Simulation summary

At the PET-OMAD-S (machine-learned potential) level, Si4 V1 W1 (space group Cmmm, orthorhombic) shows an arithmetic mean of the Voigt and Reuss shear moduli of 151.9 GPa and an E_Hill of 362.2 GPa.
At the DFT (PBE) level, Co2 Ge1 Ni2 Si1 (space group Pm, monoclinic) (+1.5% axial strain along [001] at fixed cross-section) shows an energy relative to the unstrained structure of 2.394 meV atom⁻¹ and a uniaxial tensile stress (negative in compression) of 4.278 GPa.
According to DFT (PBE), Al4 As1 Sb3 (space group P3m1, trigonal) has a ΔHf of -0.21 eV per atom.
According to MACE-MPA-0 (machine-learned potential), RbBr (rubidium bromide) (space group Pm-3m, cubic) ([001], [110] shear strain component = +6.75%) has an energy relative to the unstrained structure of 3.064 meV atom⁻¹ and a σ_shear of 0.391 GPa.